triclinic ZrTi$_{3}$Zn in #2 was studied in r²SCAN, where its largest sphere-integrated spin magnetisation equals 0.21 μB.